Computed values

An O atom (bonded to 2 In and 2 Zn; 2.50 Å from the defect) at an O vacancy holding one H (charge +1; as H on metal; the missing O was bonded to 1 In and 3 Zn; nearest metals Zn at 1.9 Å, In at 1.9 Å, Zn at 2.0 Å, Zn at 3.1 Å and Zn at 3.2 Å) in low-density a-InGaZnO4 (ρ = 4.75 g/cm³) was studied in HSE06 on r²SCAN geometries (remark: such values missed their lab check; a learned potential made the glass), where its oxygen-17 quadrupolar coupling C_Q equals -2.19 MHz.
Within HSE06 on r²SCAN geometries, an O atom (bonded to 2 In and 1 Ga at 1.88 to 2.20 Å) in amorphous phase of In-Ga-Zn-O with 2:1:1 cation stoichiometry (quenched sample no. 2, free of defects) (remark: such values missed their lab check; a learned potential made the glass) is found to have an oxygen-17 quadrupolar coupling C_Q of 5.62 MHz.